Computed values

r2SCAN run on Hf4TaMo7 (#166) finished: K_0 = 201 GPa
r2SCAN run on KCo2As2 (#139) finished: K_0 = 54 GPa
r2SCAN run on RbBa3O2 (#63) finished: K_0 = 6 GPa
r2SCAN run on ReSi (#187) finished: K_0 = 255 GPa
r2SCAN+rVV10 run on ordered In0.5Al0.5Te (#160) finished: K_0 = 24 GPa
r2SCAN run on SrPtIr2O6 (#65) finished: K_0 = 217 GPa
r2SCAN run on Pd5BH4 (#87) finished: K_0 = 152 GPa
r2SCAN+rVV10 run on Rb9In4As7 (#64) finished: K_0 = 20 GPa
r2SCAN+rVV10 run on LiBiSe2 (#227) finished: K_0 = 42 GPa
r2SCAN run on La3Ti2Ge4N11 (#7) finished: K_0 = 97 GPa
r2SCAN run on ThMo6Se2S6 (#148) finished: K_0 = 100 GPa
r2SCAN+U+rVV10 run on SrCu2O3 (#65) finished: K_0 = 113 GPa
r2SCAN run on Cu5ZnGe6O18 (P2/m) finished: K_0 = 47 GPa
r2SCAN+U run on Bi7ScMo6O30 (#148) finished: K_0 = 46 GPa
r2SCAN run on AuSiP (R3m) finished: K_0 = 87 GPa
r2SCAN run on NaTaW2Si6N12 (#193) finished: K_0 = 118 GPa
r2SCAN run on CaB2O4-I finished: K_0 = 84 GPa
r2SCAN run on AcAlN2 (#19) finished: K_0 = 120 GPa
r2SCAN run on RhBO3 (P63/m) finished: K_0 = 104 GPa
r2SCAN run on Zr3Pd3Sb4 (#220) finished: K_0 = 123 GPa
r2SCAN+rVV10 run on Sc2Al4C3O3 (#187) finished: K_0 = 191 GPa
r2SCAN run on GaGe2Si4As (#82) finished: K_0 = 80 GPa
r2SCAN run on MgOsSe4 (#33) finished: K_0 = 95 GPa
r2SCAN+D4 run on PtP2 (R-3m) finished: K_0 = 164 GPa